Relaxed structures from a DFT study of C at the Σ17 (530)[001] symmetric tilt grain boundary in bcc W

They can include metastable forms and reference structures, such as a clean host or a free molecule. Learned potentials proposed many of the starting structures, and made any amorphous part.

A periodic cell (1 C and 144 W atoms), relaxed in r2SCAN with the first 24 atoms held:
145
Lattice="9.507 0 0 4.7535 9.2391 0 0 0 26.6667" pbc="T T T"
W 2.265 0.269 0.547
W 5.434 0.269 0.547
W 8.603 0.269 0.547
W 3.806 2.503 0.747
W 6.975 2.503 0.747
W 10.144 2.503 0.747
W 4.998 4.759 1.617
W 8.167 4.759 1.617
W 11.336 4.759 1.617
W 6.641 6.931 1.965
W 9.81 6.931 1.965
W 12.979 6.931 1.965
W 2.679 2.311 24.702
W 5.848 2.311 24.702
W 9.017 2.311 24.702
W 1.037 0.139 25.05
W 4.206 0.139 25.05
W 7.375 0.139 25.05
W 4.599 7.122 25.92
W 7.768 7.122 25.92
W 10.937 7.122 25.92
W 3.057 4.889 26.119
W 6.226 4.889 26.119
W 9.395 4.889 26.119
W 5.229 9.102 2.653
W 8.398 9.102 2.653
W 11.567 9.102 2.652
W 2.039 2.067 3.097
W 5.208 2.066 3.097
W 8.377 2.066 3.098
W 3.541 4.214 3.697
W 6.709 4.215 3.697
W 9.878 4.214 3.698
W 5.134 6.418 4.218
W 8.302 6.417 4.219
W 11.471 6.418 4.218
W 6.753 8.585 4.773
W 9.921 8.585 4.772
W 13.091 8.584 4.773
W 3.582 1.527 5.302
W 6.752 1.527 5.3
W 9.92 1.526 5.3
W 1.985 3.699 5.856
W 5.155 3.699 5.855
W 8.323 3.698 5.856
W 3.572 5.881 6.378
W 6.741 5.884 6.38
W 9.909 5.882 6.378
W 5.168 8.053 6.953
W 8.337 8.052 6.952
W 11.505 8.053 6.952
W 2.001 0.995 7.469
W 5.17 0.992 7.467
W 8.34 0.993 7.468
W 3.574 3.168 8.024
W 6.745 3.167 8.023
W 9.909 3.166 8.021
W 8.324 5.348 8.554
W 5.16 5.351 8.553
W 11.496 5.351 8.552
W 6.77 7.524 9.121
W 9.937 7.518 9.115
W 13.106 7.521 9.111
W 0.442 0.467 9.645
W 3.604 0.469 9.641
W 6.775 0.47 9.641
W 1.963 2.631 10.198
W 5.144 2.626 10.19
W 8.308 2.612 10.217
W 3.531 4.847 10.675
W 6.695 4.836 10.686
W 9.863 4.834 10.676
W 5.232 6.978 11.358
W 8.399 6.978 11.354
W 11.574 6.984 11.358
W 10.053 9.166 11.742
W 13.228 9.162 11.747
W 6.884 9.173 11.758
W 3.47 2.189 12.416
W 6.586 2.154 12.506
W 9.794 2.159 12.502
W 8.116 4.325 12.756
W 4.943 4.366 12.772
W 11.27 4.386 12.756
C 2.421 1.065 13.917
W 5.564 8.828 13.884
W 8.748 8.834 13.882
W 11.915 8.979 13.881
W 7.203 6.646 13.987
W 4.036 6.675 14.022
W 10.416 6.693 14.052
W 2.911 4.447 14.964
W 6.072 4.392 14.975
W 9.251 4.431 14.954
W 4.397 2.24 15.263
W 7.62 2.247 15.281
W 1.256 2.257 15.313
W 2.642 0.048 16.004
W 5.806 0.081 15.997
W 8.983 0.076 16.003
W 5.86 7.112 16.434
W 9.029 7.119 16.434
W 12.19 7.13 16.432
W 4.357 4.986 17.039
W 7.529 4.99 17.033
W 10.695 4.994 17.042
W 5.924 2.776 17.543
W 2.762 2.783 17.551
W 9.094 2.787 17.564
W 1.141 0.632 18.117
W 4.307 0.63 18.109
W 7.479 0.635 18.112
W 4.319 7.693 18.642
W 7.489 7.694 18.643
W 10.657 7.695 18.643
W 5.922 5.528 19.196
W 9.088 5.531 19.196
W 12.258 5.532 19.195
W 4.342 3.354 19.715
W 7.508 3.356 19.717
W 10.678 3.357 19.717
W 2.742 1.192 20.288
W 5.912 1.19 20.288
W 9.081 1.189 20.29
W 5.916 8.252 20.809
W 9.084 8.254 20.808
W 12.255 8.253 20.809
W 4.347 6.09 21.368
W 7.516 6.091 21.368
W 10.685 6.091 21.368
W 2.768 3.916 21.891
W 5.936 3.915 21.891
W 9.105 3.916 21.891
W 1.155 1.758 22.445
W 4.324 1.757 22.446
W 7.492 1.757 22.447
W 7.489 8.799 22.974
W 10.658 8.799 22.973
W 13.827 8.798 22.974
W 5.984 6.659 23.567
W 9.153 6.66 23.568
W 12.322 6.659 23.568
W 4.425 4.458 24.014
W 7.594 4.459 24.016
W 10.763 4.459 24.014

A periodic cell (1 C and 144 W atoms), relaxed in r2SCAN with the first 24 atoms held:
145
Lattice="9.507 0 0 4.7535 9.2391 0 0 0 26.6667" pbc="T T T"
W 2.265 0.269 0.547
W 5.434 0.269 0.547
W 8.603 0.269 0.547
W 3.806 2.503 0.747
W 6.975 2.503 0.747
W 10.144 2.503 0.747
W 4.998 4.759 1.617
W 8.167 4.759 1.617
W 11.336 4.759 1.617
W 6.641 6.931 1.965
W 9.81 6.931 1.965
W 12.979 6.931 1.965
W 2.679 2.311 24.702
W 5.848 2.311 24.702
W 9.017 2.311 24.702
W 1.037 0.139 25.05
W 4.206 0.139 25.05
W 7.375 0.139 25.05
W 4.599 7.122 25.92
W 7.768 7.122 25.92
W 10.937 7.122 25.92
W 3.057 4.889 26.119
W 6.226 4.889 26.119
W 9.395 4.889 26.119
W 5.221 9.091 2.651
W 8.39 9.092 2.651
W 11.559 9.092 2.65
W 2.027 2.055 3.095
W 5.196 2.055 3.098
W 8.366 2.055 3.095
W 3.529 4.195 3.693
W 6.699 4.197 3.693
W 9.868 4.197 3.692
W 5.121 6.398 4.214
W 8.288 6.399 4.212
W 11.459 6.4 4.213
W 6.736 8.566 4.77
W 9.906 8.566 4.768
W 13.076 8.566 4.772
W 3.565 1.504 5.3
W 6.734 1.504 5.298
W 9.901 1.504 5.299
W 1.966 3.669 5.854
W 5.134 3.669 5.856
W 8.302 3.667 5.856
W 3.553 5.847 6.365
W 6.713 5.848 6.365
W 9.888 5.854 6.364
W 5.146 8.015 6.936
W 8.313 8.02 6.939
W 11.485 8.023 6.937
W 1.975 0.964 7.465
W 5.143 0.963 7.465
W 8.309 0.966 7.474
W 3.538 3.124 8.03
W 6.709 3.121 8.025
W 9.878 3.13 8.03
W 5.128 5.295 8.55
W 8.279 5.306 8.53
W 11.479 5.316 8.526
W 6.747 7.461 9.092
W 9.911 7.494 9.081
W 13.082 7.458 9.085
W 0.421 0.388 9.604
W 3.581 0.431 9.623
W 6.749 0.416 9.633
W 5.095 2.563 10.236
W 8.304 2.546 10.3
W 1.884 2.564 10.257
W 9.834 4.933 10.581
W 3.478 4.774 10.672
W 6.649 4.768 10.675
W 5.231 6.916 11.348
W 11.569 6.928 11.364
W 8.376 6.953 11.363
C 9.73 3.188 11.71
W 6.887 9.121 11.701
W 10.03 9.086 11.712
W 13.211 9.054 11.677
W 3.36 2.121 12.551
W 6.389 2.09 12.675
W 4.866 4.348 12.78
W 8.07 4.304 12.758
W 11.189 4.279 12.763
W 9.324 1.853 13.203
W 5.717 8.833 13.899
W 12.022 8.922 13.87
W 8.832 8.959 13.902
W 4.084 6.703 14.047
W 10.456 6.714 14.052
W 7.323 6.681 14.15
W 2.908 4.45 14.956
W 6.074 4.47 14.966
W 9.233 4.494 14.982
W 4.444 2.295 15.31
W 1.288 2.307 15.383
W 7.589 2.317 15.356
W 2.704 0.131 16.008
W 5.876 0.138 15.975
W 9.048 0.14 15.97
W 9.068 7.178 16.449
W 12.236 7.174 16.435
W 5.891 7.166 16.459
W 4.374 5.033 17.038
W 10.72 5.038 17.045
W 7.544 5.035 17.051
W 2.792 2.83 17.581
W 5.951 2.832 17.575
W 9.126 2.834 17.575
W 1.174 0.667 18.125
W 4.352 0.67 18.119
W 7.516 0.67 18.113
W 4.348 7.735 18.644
W 10.69 7.737 18.641
W 7.52 7.733 18.65
W 5.944 5.568 19.205
W 9.117 5.569 19.207
W 12.285 5.569 19.205
W 4.366 3.39 19.728
W 7.53 3.39 19.729
W 10.703 3.39 19.73
W 2.766 1.218 20.297
W 5.937 1.218 20.294
W 9.102 1.22 20.293
W 5.935 8.28 20.815
W 9.106 8.28 20.814
W 12.273 8.28 20.813
W 4.365 6.116 21.374
W 7.535 6.116 21.374
W 10.703 6.116 21.372
W 2.783 3.938 21.899
W 5.952 3.937 21.898
W 9.121 3.937 21.899
W 1.167 1.775 22.452
W 4.336 1.775 22.453
W 7.505 1.775 22.451
W 7.498 8.813 22.975
W 10.668 8.813 22.974
W 13.837 8.813 22.974
W 5.995 6.671 23.572
W 9.164 6.671 23.57
W 12.333 6.671 23.571
W 4.435 4.469 24.019
W 7.603 4.468 24.018
W 10.772 4.469 24.017

A periodic cell (1 C and 144 W atoms), relaxed in r2SCAN with the first 24 atoms held:
145
Lattice="9.507 0 0 4.7535 9.2391 0 0 0 26.6667" pbc="T T T"
W 2.265 0.269 0.547
W 5.434 0.269 0.547
W 8.603 0.269 0.547
W 3.806 2.503 0.747
W 6.975 2.503 0.747
W 10.144 2.503 0.747
W 4.998 4.759 1.617
W 8.167 4.759 1.617
W 11.336 4.759 1.617
W 6.641 6.931 1.965
W 9.81 6.931 1.965
W 12.979 6.931 1.965
W 2.679 2.311 24.702
W 5.848 2.311 24.702
W 9.017 2.311 24.702
W 1.037 0.139 25.05
W 4.206 0.139 25.05
W 7.375 0.139 25.05
W 4.599 7.122 25.92
W 7.768 7.122 25.92
W 10.937 7.122 25.92
W 3.057 4.889 26.119
W 6.226 4.889 26.119
W 9.395 4.889 26.119
W 5.227 9.105 2.648
W 8.396 9.105 2.65
W 11.565 9.105 2.649
W 2.035 2.072 3.091
W 5.204 2.072 3.092
W 8.374 2.072 3.092
W 3.535 4.222 3.694
W 6.705 4.222 3.694
W 9.874 4.223 3.696
W 5.127 6.427 4.213
W 8.297 6.427 4.212
W 11.465 6.427 4.213
W 6.747 8.595 4.767
W 9.916 8.594 4.766
W 13.085 8.594 4.767
W 3.574 1.541 5.289
W 6.745 1.54 5.289
W 9.912 1.538 5.29
W 1.975 3.714 5.849
W 5.146 3.715 5.848
W 8.316 3.714 5.849
W 3.562 5.897 6.371
W 6.731 5.897 6.373
W 9.901 5.9 6.376
W 5.157 8.069 6.945
W 8.323 8.068 6.939
W 11.496 8.068 6.941
W 5.158 1.016 7.446
W 1.984 1.011 7.453
W 8.334 1.012 7.45
W 3.555 3.191 8.007
W 6.73 3.189 8.009
W 9.897 3.183 8.012
W 5.143 5.374 8.546
W 8.313 5.375 8.547
W 11.482 5.376 8.551
W 6.758 7.532 9.111
W 13.097 7.534 9.103
W 9.926 7.551 9.117
W 0.417 0.486 9.631
W 3.566 0.504 9.594
W 6.774 0.496 9.6
W 1.94 2.643 10.193
W 8.285 2.647 10.19
W 5.108 2.689 10.166
W 3.507 4.847 10.678
W 9.847 4.822 10.666
W 6.682 4.857 10.67
W 5.217 6.995 11.356
W 8.436 7.004 11.369
W 11.5 6.996 11.38
W 5.236 0.179 11.629
W 6.86 9.185 11.718
W 13.197 9.188 11.728
W 3.4 2.175 12.497
W 6.611 2.227 12.488
W 9.736 2.158 12.512
W 11.257 4.338 12.77
W 4.917 4.374 12.764
W 8.084 4.404 12.763
C 10.124 7.724 12.776
W 11.831 8.907 13.84
W 8.73 8.847 13.869
W 5.582 8.933 13.867
W 4.103 6.691 14.051
W 7.246 6.64 14.162
W 10.562 6.51 14.327
W 9.251 4.35 14.978
W 2.948 4.373 14.963
W 6.091 4.38 14.965
W 1.289 2.208 15.286
W 4.457 2.197 15.255
W 7.615 2.195 15.264
W 5.832 0.046 16.025
W 2.657 0.06 16.021
W 9.001 0.051 16.002
W 5.862 7.11 16.447
W 9.018 7.106 16.476
W 12.218 7.107 16.47
W 4.373 4.958 17.044
W 7.537 4.956 17.049
W 10.711 4.949 17.065
W 2.781 2.763 17.562
W 5.948 2.756 17.559
W 9.116 2.759 17.566
W 1.159 0.613 18.122
W 4.327 0.614 18.124
W 7.499 0.614 18.12
W 4.333 7.673 18.658
W 7.496 7.673 18.663
W 10.67 7.669 18.662
W 5.932 5.513 19.205
W 9.102 5.51 19.209
W 12.273 5.512 19.21
W 4.351 3.338 19.721
W 7.519 3.336 19.723
W 10.689 3.334 19.729
W 2.752 1.175 20.298
W 5.921 1.174 20.297
W 9.089 1.174 20.296
W 5.924 8.239 20.819
W 9.093 8.239 20.82
W 12.264 8.24 20.819
W 4.354 6.075 21.377
W 7.522 6.076 21.377
W 10.691 6.075 21.376
W 2.774 3.904 21.899
W 5.942 3.904 21.898
W 9.111 3.903 21.898
W 1.16 1.748 22.453
W 4.33 1.749 22.45
W 7.498 1.749 22.451
W 7.494 8.79 22.979
W 10.662 8.789 22.979
W 13.831 8.79 22.979
W 5.988 6.654 23.574
W 9.157 6.653 23.574
W 12.326 6.653 23.574
W 4.427 4.453 24.02
W 7.596 4.453 24.02
W 10.765 4.453 24.02

A periodic cell (1 C and 144 W atoms), relaxed in r2SCAN with the first 24 atoms held:
145
Lattice="9.507 0 0 4.7535 9.2391 0 0 0 26.6667" pbc="T T T"
W 2.265 0.269 0.547
W 5.434 0.269 0.547
W 8.603 0.269 0.547
W 3.806 2.503 0.747
W 6.975 2.503 0.747
W 10.144 2.503 0.747
W 4.998 4.759 1.617
W 8.167 4.759 1.617
W 11.336 4.759 1.617
W 6.641 6.931 1.965
W 9.81 6.931 1.965
W 12.979 6.931 1.965
W 2.679 2.311 24.702
W 5.848 2.311 24.702
W 9.017 2.311 24.702
W 1.037 0.139 25.05
W 4.206 0.139 25.05
W 7.375 0.139 25.05
W 4.599 7.122 25.92
W 7.768 7.122 25.92
W 10.937 7.122 25.92
W 3.057 4.889 26.119
W 6.226 4.889 26.119
W 9.395 4.889 26.119
W 5.216 9.068 2.649
W 8.387 9.067 2.648
W 11.554 9.066 2.647
W 2.026 2.028 3.093
W 5.196 2.028 3.094
W 8.362 2.029 3.093
W 3.53 4.161 3.689
W 6.7 4.162 3.69
W 9.868 4.161 3.689
W 5.121 6.353 4.213
W 8.289 6.355 4.219
W 11.458 6.356 4.219
W 6.736 8.509 4.765
W 9.904 8.511 4.769
W 13.071 8.511 4.767
W 3.566 1.448 5.29
W 6.728 1.447 5.291
W 9.9 1.449 5.29
W 1.965 3.607 5.856
W 5.131 3.606 5.858
W 8.299 3.605 5.857
W 3.546 5.775 6.373
W 6.716 5.773 6.373
W 9.884 5.773 6.374
W 5.142 7.921 6.917
W 8.314 7.935 6.941
W 11.479 7.937 6.944
W 1.987 0.88 7.434
W 5.142 0.883 7.465
W 8.301 0.882 7.451
W 3.54 3.038 8.024
W 6.708 3.034 8.027
W 9.875 3.031 8.027
W 5.118 5.209 8.565
W 8.288 5.208 8.557
W 11.453 5.207 8.558
W 6.751 7.345 9.098
W 13.072 7.344 9.1
W 9.916 7.364 9.105
W 0.425 0.235 9.478
W 3.587 0.326 9.599
W 6.765 0.336 9.606
W 1.875 2.456 10.256
W 5.054 2.46 10.278
W 8.27 2.464 10.283
W 3.429 4.649 10.682
W 6.61 4.636 10.672
W 9.773 4.706 10.68
C 9.899 1.305 11.29
W 5.27 6.816 11.411
W 11.576 6.847 11.382
W 8.4 6.873 11.387
W 10.077 9.033 11.689
W 13.27 8.985 11.66
W 6.886 9.055 11.683
W 6.239 2.098 12.848
W 4.745 4.326 12.806
W 11.092 4.338 12.817
W 7.948 4.358 12.81
W 3.076 2.093 13.004
W 9.314 2.09 13.142
W 5.759 8.989 13.915
W 8.9 9.005 13.876
W 12.082 9.026 13.861
W 4.189 6.814 14.149
W 7.368 6.811 14.167
W 10.546 6.814 14.176
W 6.04 4.614 14.948
W 2.871 4.623 14.96
W 9.215 4.633 14.97
W 4.423 2.428 15.349
W 1.265 2.444 15.39
W 7.579 2.437 15.37
W 2.728 0.271 15.969
W 5.896 0.268 15.959
W 9.059 0.274 15.963
W 5.905 7.303 16.461
W 9.076 7.304 16.464
W 12.245 7.308 16.459
W 4.373 5.143 17.046
W 7.539 5.145 17.047
W 10.713 5.143 17.056
W 2.792 2.946 17.581
W 5.955 2.945 17.573
W 9.125 2.946 17.578
W 1.18 0.774 18.118
W 4.352 0.772 18.115
W 7.519 0.773 18.117
W 4.353 7.833 18.639
W 7.523 7.833 18.642
W 10.693 7.833 18.639
W 5.949 5.657 19.209
W 9.118 5.656 19.21
W 12.289 5.658 19.21
W 4.368 3.471 19.732
W 7.534 3.471 19.733
W 10.705 3.471 19.735
W 2.77 1.292 20.293
W 5.939 1.292 20.291
W 9.107 1.292 20.292
W 5.936 8.348 20.814
W 9.105 8.348 20.814
W 12.275 8.348 20.815
W 4.369 6.176 21.373
W 7.537 6.176 21.374
W 10.706 6.176 21.373
W 2.786 3.99 21.899
W 5.955 3.99 21.899
W 9.124 3.989 21.9
W 1.167 1.817 22.456
W 4.336 1.818 22.457
W 7.505 1.818 22.456
W 7.499 8.851 22.969
W 10.668 8.851 22.968
W 13.837 8.852 22.969
W 5.998 6.7 23.572
W 9.167 6.699 23.572
W 12.337 6.7 23.572
W 4.44 4.493 24.018
W 7.608 4.492 24.017
W 10.777 4.493 24.017

A periodic cell (1 C and 144 W atoms), relaxed in r2SCAN with the first 24 atoms held:
145
Lattice="9.507 0 0 4.7535 9.2391 0 0 0 26.6667" pbc="T T T"
W 2.265 0.269 0.547
W 5.434 0.269 0.547
W 8.603 0.269 0.547
W 3.806 2.503 0.747
W 6.975 2.503 0.747
W 10.144 2.503 0.747
W 4.998 4.759 1.617
W 8.167 4.759 1.617
W 11.336 4.759 1.617
W 6.641 6.931 1.965
W 9.81 6.931 1.965
W 12.979 6.931 1.965
W 2.679 2.311 24.702
W 5.848 2.311 24.702
W 9.017 2.311 24.702
W 1.037 0.139 25.05
W 4.206 0.139 25.05
W 7.375 0.139 25.05
W 4.599 7.122 25.92
W 7.768 7.122 25.92
W 10.937 7.122 25.92
W 3.057 4.889 26.119
W 6.226 4.889 26.119
W 9.395 4.889 26.119
W 5.209 9.079 2.647
W 8.378 9.08 2.648
W 11.547 9.079 2.649
W 2.01 2.043 3.092
W 5.179 2.043 3.093
W 8.349 2.043 3.092
W 3.513 4.183 3.688
W 6.682 4.182 3.686
W 9.852 4.183 3.689
W 5.095 6.383 4.215
W 8.267 6.381 4.213
W 11.435 6.381 4.214
W 6.71 8.542 4.766
W 9.881 8.542 4.768
W 13.047 8.542 4.768
W 3.535 1.481 5.29
W 6.704 1.479 5.292
W 9.872 1.479 5.292
W 5.101 3.643 5.849
W 8.271 3.642 5.848
W 1.931 3.646 5.851
W 3.51 5.821 6.369
W 6.679 5.817 6.362
W 9.85 5.823 6.369
W 5.096 7.987 6.942
W 8.268 7.987 6.93
W 11.443 7.986 6.941
W 1.925 0.929 7.453
W 5.098 0.926 7.458
W 8.265 0.922 7.459
W 3.493 3.094 8.014
W 6.662 3.086 8.015
W 9.831 3.091 8.012
W 5.062 5.262 8.546
W 8.233 5.262 8.531
W 11.405 5.272 8.555
W 6.665 7.422 9.058
W 9.854 7.42 9.101
W 13.016 7.416 9.111
W 0.354 0.389 9.615
W 3.521 0.39 9.592
W 6.705 0.381 9.617
W 1.857 2.533 10.213
W 5.023 2.536 10.222
W 8.199 2.514 10.22
W 3.392 4.735 10.677
W 6.568 4.704 10.662
W 9.733 4.678 10.67
W 8.265 6.857 11.252
W 5.159 6.871 11.351
W 11.378 6.875 11.448
W 6.794 9.081 11.649
W 9.943 9.152 11.648
W 13.15 9.049 11.686
W 9.595 2.048 12.644
W 3.267 2.09 12.556
W 6.438 2.075 12.64
W 4.778 4.345 12.779
W 7.939 4.284 12.774
W 11.123 4.285 12.791
C 9.503 7.277 12.815
W 5.801 8.948 13.914
W 8.971 9.11 13.947
W 12.162 8.974 13.953
W 4.308 6.747 14.224
W 7.592 6.764 14.163
W 10.717 6.726 14.34
W 2.964 4.519 14.925
W 9.302 4.506 14.911
W 6.137 4.553 14.904
W 1.319 2.33 15.315
W 4.501 2.344 15.307
W 7.654 2.35 15.316
W 2.761 0.184 16.021
W 5.957 0.195 16.021
W 9.121 0.2 15.997
W 5.973 7.215 16.468
W 9.134 7.234 16.485
W 12.327 7.225 16.527
W 4.44 5.062 17.032
W 7.603 5.069 17.03
W 10.774 5.061 17.047
W 2.843 2.879 17.56
W 6.014 2.887 17.559
W 9.181 2.884 17.559
W 1.23 0.711 18.128
W 4.403 0.715 18.128
W 7.575 0.719 18.13
W 4.403 7.769 18.654
W 7.563 7.765 18.661
W 10.74 7.769 18.666
W 5.993 5.597 19.208
W 9.161 5.601 19.207
W 12.331 5.594 19.216
W 4.404 3.42 19.723
W 7.573 3.422 19.722
W 10.742 3.417 19.725
W 2.8 1.25 20.295
W 5.971 1.251 20.296
W 9.139 1.251 20.297
W 5.968 8.307 20.819
W 9.135 8.307 20.821
W 12.307 8.307 20.821
W 4.396 6.136 21.374
W 7.563 6.135 21.376
W 10.732 6.135 21.376
W 2.807 3.955 21.902
W 5.976 3.957 21.9
W 9.145 3.958 21.9
W 1.189 1.793 22.454
W 4.358 1.793 22.454
W 7.527 1.794 22.454
W 7.515 8.828 22.972
W 10.684 8.828 22.973
W 13.853 8.828 22.975
W 6.013 6.683 23.573
W 9.183 6.683 23.575
W 12.351 6.683 23.574
W 4.447 4.479 24.019
W 7.615 4.479 24.019
W 10.785 4.479 24.02

A periodic cell (1 C and 144 W atoms), relaxed in r2SCAN with the first 24 atoms held:
145
Lattice="9.507 0 0 4.7535 9.2391 0 0 0 26.6667" pbc="T T T"
W 2.265 0.269 0.547
W 5.434 0.269 0.547
W 8.603 0.269 0.547
W 3.806 2.503 0.747
W 6.975 2.503 0.747
W 10.144 2.503 0.747
W 4.998 4.759 1.617
W 8.167 4.759 1.617
W 11.336 4.759 1.617
W 6.641 6.931 1.965
W 9.81 6.931 1.965
W 12.979 6.931 1.965
W 2.679 2.311 24.702
W 5.848 2.311 24.702
W 9.017 2.311 24.702
W 1.037 0.139 25.05
W 4.206 0.139 25.05
W 7.375 0.139 25.05
W 4.599 7.122 25.92
W 7.768 7.122 25.92
W 10.937 7.122 25.92
W 3.057 4.889 26.119
W 6.226 4.889 26.119
W 9.395 4.889 26.119
W 5.221 9.086 2.649
W 8.39 9.085 2.648
W 11.56 9.086 2.648
W 2.029 2.048 3.092
W 5.198 2.048 3.093
W 8.368 2.049 3.093
W 3.532 4.19 3.691
W 6.702 4.192 3.69
W 9.871 4.191 3.689
W 5.125 6.391 4.214
W 8.293 6.391 4.216
W 11.462 6.392 4.215
W 6.74 8.551 4.768
W 9.909 8.551 4.767
W 13.078 8.552 4.768
W 3.57 1.489 5.29
W 6.737 1.491 5.292
W 9.905 1.491 5.292
W 1.967 3.656 5.848
W 5.141 3.659 5.846
W 8.307 3.658 5.849
W 3.554 5.835 6.368
W 6.723 5.838 6.373
W 9.891 5.837 6.368
W 5.151 8.001 6.94
W 8.321 8.005 6.943
W 11.488 7.999 6.942
W 1.982 0.941 7.454
W 5.156 0.94 7.452
W 8.319 0.938 7.453
W 3.555 3.105 7.995
W 6.725 3.108 8.013
W 9.878 3.11 8.015
W 5.138 5.292 8.539
W 8.301 5.298 8.541
W 11.465 5.287 8.54
W 9.927 7.445 9.107
W 13.087 7.431 9.102
W 6.759 7.457 9.112
W 0.403 0.395 9.595
W 3.602 0.405 9.614
W 6.76 0.396 9.623
W 1.917 2.538 10.194
W 5.112 2.565 10.175
W 8.274 2.552 10.216
W 3.48 4.718 10.632
W 6.654 4.758 10.661
W 9.803 4.776 10.67
W 5.258 6.919 11.367
W 8.389 6.937 11.358
W 11.597 6.856 11.409
W 10.078 9.037 11.721
W 13.206 9.043 11.684
W 6.897 9.21 11.719
C 1.687 2.019 12.321
W 3.722 2.093 12.519
W 6.544 2.075 12.489
W 11.109 4.066 12.752
W 8.026 4.336 12.779
W 4.811 4.472 12.764
W 9.279 1.897 13.229
W 5.707 8.862 13.91
W 12.002 8.931 13.883
W 8.845 8.956 13.909
W 10.505 6.694 14.136
W 7.353 6.716 14.183
W 4.173 6.777 14.171
W 2.885 4.515 14.906
W 6.065 4.509 14.946
W 9.23 4.503 14.97
W 4.438 2.326 15.265
W 1.262 2.335 15.429
W 7.556 2.337 15.371
W 2.697 0.161 16.013
W 5.868 0.162 15.994
W 9.036 0.176 15.983
W 5.886 7.197 16.48
W 9.061 7.199 16.459
W 12.225 7.211 16.463
W 4.36 5.055 17.026
W 10.714 5.061 17.047
W 7.533 5.055 17.053
W 2.784 2.863 17.572
W 5.943 2.858 17.572
W 9.118 2.859 17.577
W 1.165 0.687 18.136
W 4.34 0.695 18.123
W 7.507 0.695 18.125
W 4.34 7.755 18.65
W 7.511 7.754 18.656
W 10.68 7.755 18.651
W 5.938 5.584 19.208
W 9.11 5.585 19.209
W 12.28 5.587 19.208
W 4.358 3.408 19.728
W 7.522 3.409 19.733
W 10.697 3.408 19.732
W 2.76 1.237 20.299
W 5.93 1.234 20.298
W 9.096 1.237 20.297
W 5.93 8.294 20.822
W 9.1 8.295 20.818
W 12.268 8.295 20.82
W 4.36 6.128 21.375
W 7.529 6.128 21.376
W 10.698 6.127 21.374
W 2.779 3.95 21.901
W 5.948 3.948 21.9
W 9.117 3.949 21.901
W 1.164 1.785 22.454
W 4.332 1.786 22.456
W 7.502 1.785 22.455
W 7.495 8.822 22.976
W 10.664 8.821 22.975
W 13.833 8.822 22.975
W 5.994 6.677 23.574
W 9.162 6.678 23.573
W 12.332 6.678 23.575
W 4.434 4.474 24.02
W 7.603 4.474 24.018
W 10.772 4.475 24.018

A periodic cell (1 C and 143 W atoms), relaxed in r2SCAN with the first 24 atoms held:
144
Lattice="9.507 0 0 4.7535 9.2391 0 0 0 26.6667" pbc="T T T"
W 2.265 0.269 0.547
W 5.434 0.269 0.547
W 8.603 0.269 0.547
W 3.806 2.503 0.747
W 6.975 2.503 0.747
W 10.144 2.503 0.747
W 4.998 4.759 1.617
W 8.167 4.759 1.617
W 11.336 4.759 1.617
W 6.641 6.931 1.965
W 9.81 6.931 1.965
W 12.979 6.931 1.965
W 2.679 2.311 24.702
W 5.848 2.311 24.702
W 9.017 2.311 24.702
W 1.037 0.139 25.05
W 4.206 0.139 25.05
W 7.375 0.139 25.05
W 4.599 7.122 25.92
W 7.768 7.122 25.92
W 10.937 7.122 25.92
W 3.057 4.889 26.119
W 6.226 4.889 26.119
W 9.395 4.889 26.119
W 5.224 9.085 2.659
W 8.392 9.085 2.659
W 11.562 9.086 2.658
W 2.033 2.047 3.109
W 5.202 2.048 3.109
W 8.372 2.048 3.11
W 3.539 4.189 3.704
W 6.71 4.188 3.704
W 9.877 4.189 3.706
W 5.132 6.384 4.23
W 8.299 6.385 4.232
W 11.467 6.386 4.233
W 6.747 8.546 4.786
W 9.915 8.544 4.786
W 13.085 8.546 4.785
W 3.577 1.485 5.314
W 6.748 1.487 5.315
W 9.915 1.485 5.317
W 1.976 3.65 5.876
W 5.148 3.653 5.876
W 8.32 3.655 5.883
W 3.559 5.826 6.398
W 6.74 5.825 6.397
W 9.903 5.823 6.406
W 5.164 7.988 6.965
W 8.331 7.985 6.968
W 11.498 7.994 6.968
W 1.992 0.932 7.487
W 5.162 0.933 7.481
W 8.329 0.935 7.486
W 3.559 3.098 8.041
W 6.74 3.099 8.048
W 9.903 3.099 8.064
W 5.134 5.268 8.574
W 8.34 5.272 8.627
W 11.468 5.274 8.599
W 6.763 7.41 9.139
W 9.931 7.436 9.134
W 13.104 7.433 9.13
W 0.439 0.388 9.634
W 3.608 0.391 9.637
W 6.783 0.409 9.648
W 5.095 2.531 10.237
W 1.918 2.536 10.295
W 8.291 2.559 10.276
W 3.454 4.704 10.694
W 6.624 4.725 10.681
W 9.876 4.688 10.837
W 5.267 6.902 11.394
W 8.489 6.865 11.427
W 11.623 6.896 11.373
W 6.913 9.028 11.702
W 10.079 9.081 11.721
W 13.271 9.126 11.723
W 3.248 2.035 12.594
W 6.474 2.083 12.604
W 9.67 2.172 12.783
W 4.768 4.265 12.771
W 7.911 4.354 12.798
C 2.963 5.573 12.834
W 5.71 8.99 13.871
W 8.869 8.966 13.888
W 12.039 8.98 13.886
W 10.6 6.627 13.982
W 4.208 6.782 14.182
W 7.381 6.781 14.168
W 2.781 4.48 14.75
W 6.046 4.545 14.903
W 9.21 4.498 14.91
W 1.245 2.342 15.283
W 7.571 2.343 15.295
W 4.386 2.359 15.272
W 2.698 0.185 15.968
W 5.856 0.18 15.952
W 9.034 0.198 15.969
W 5.885 7.219 16.44
W 9.063 7.211 16.417
W 12.217 7.213 16.415
W 4.33 5.065 16.956
W 7.523 5.071 17.003
W 10.701 5.058 16.972
W 2.766 2.879 17.516
W 5.928 2.876 17.517
W 9.101 2.877 17.544
W 1.16 0.708 18.097
W 4.331 0.707 18.092
W 7.496 0.707 18.091
W 4.33 7.763 18.615
W 7.502 7.764 18.62
W 10.669 7.762 18.613
W 5.923 5.593 19.17
W 9.102 5.596 19.17
W 12.265 5.594 19.161
W 4.347 3.421 19.69
W 7.514 3.419 19.694
W 10.687 3.419 19.693
W 2.751 1.247 20.269
W 5.918 1.247 20.268
W 9.087 1.244 20.272
W 5.923 8.302 20.794
W 9.093 8.302 20.793
W 12.26 8.302 20.791
W 4.351 6.135 21.345
W 7.52 6.134 21.349
W 10.69 6.134 21.346
W 2.77 3.956 21.876
W 5.937 3.955 21.877
W 9.108 3.955 21.876
W 1.16 1.791 22.436
W 4.327 1.791 22.434
W 7.496 1.791 22.435
W 7.492 8.828 22.962
W 10.661 8.828 22.961
W 13.83 8.828 22.962
W 5.987 6.681 23.555
W 9.156 6.681 23.557
W 12.326 6.681 23.557
W 4.428 4.479 24.004
W 7.597 4.478 24.005
W 10.767 4.479 24.006
